Calculated properties

When the (331) fluorite-type TmH2 surface is calculated with r2SCAN, the surface energy per unit area is 1.24 J/m².